Computed values

PBE0-D3(BJ) predicts that the gas-phase reaction Al(CH3)F2 → AlF + CH3F (remark: the same calculation in ωB97M-V missed its lab check on main-group barriers) has a single-step activation enthalpy at 298 K of 424.0 kJ/mol and a ΔS‡(298 K, 1 bar), single step of 6 J/(mol K).
r2SCAN + Boltzmann transport with a constant relaxation time gives rock-salt YAs (Fm-3m) (r2SCAN structure) (remark: this method missed its lab check on Hall coefficients for a constant mean free path; the mean Hall coefficient's sign depends on the scattering that is assumed) a weak-field ordinary Hall coefficient at 295 K of -11.9 ×10⁻¹⁰ m³/C.
r²SCAN gives an O atom (bonded to 3 In and 1 Zn at 2.17 to 2.38 Å) in a-InGaZnO (In:Ga:Zn = 5:1:3) (non-defective cell, melt-quench realization 1) (remark: such values missed their lab check; a learned potential made the glass) a NQCC C_Q for ¹⁷O of -2.51 MHz and a quadrupole asymmetry parameter η of 0.85.
rev-vdW-DF2 predicts that a single O_Ir defect on a site 4.6 Å under the stepped (211) surface of Ir (O moves off-site on relaxation) (remark: this method missed its lab check on pure metals) has a substitution energy ΔE_sub (O reservoir: H2O gas minus H2, Ir reservoir: solid Ir) of 4.15 eV.
r2SCAN+rVV10 predicts that the reaction Hf* + NH3(g) → Hf(NH3)* at a top Hf atom (originally bonded to 4 O and 3 Cl) on chlorinated (-111) facet of m-HfO2 carrying 9.2 Cl per square nanometre (1.31 nm² surface cell) (remark: not checked against measurements; includes the strain of a crowded layer; may include a rearrangement of the surface) has a ΔE_rxn for the ligand-uptake step of -1.54 eV.
transition-state theory on HSE06-D3(BJ)//r2SCAN+rVV10 gives the reaction Mo(CO)6 → Mo(CO)5* + CO at a full inhibitor layer of 2,2,6,6-tetramethyl-3,5-heptanedione (enol) (bound by Hthd + OH* → C11H19O2* + H2O; 1.4 per nm²), less one molecule per cell, on amorphous SiO2 with 4.1 OH per nm² (1.45 nm² cell, gas at 10 Pa) (remark: not checked against measurements; one patch of a glass that a learned potential made; the slab has a lower form; with estimated vibrations) a −kB d ln k_des/d(1/T) of the gaseous product at 250 °C of 0.22 eV and a log10 of the desorption rate constant of the gaseous product in s⁻¹ at 250 °C of 11.4.
ωB97M-V//PBE0-D3(BJ) gives the gas-phase reaction GaMe2(iPr) → GaMe2 + iPr (remark: not checked against measurements) a BDE at 298 K of 276.1 kJ/mol, a free energy change ΔG for the reaction at 298 K, 1 bar of 224 kJ/mol, a free energy change ΔG for the reaction at 500 K, 1 bar of 187 kJ/mol and a free energy change ΔG for the reaction at 700 K, 1 bar of 152 kJ/mol.
r2SCAN+rVV10//rev-vdW-DF2 predicts that Ru(dmpd)2 adsorbed on Ru(0001) precovered with 7.5 O per nm² (1.59 nm² cell, dmpd: 2,4-dimethylpentadienyl) (remark: the same calculation in rev-vdW-DF2 missed its lab check on clean surfaces) has an E_ads (negative if bound) of -1.44 eV and an adsorption energy penalty vs. the clean surface (positive = weaker binding) of 0.09 eV.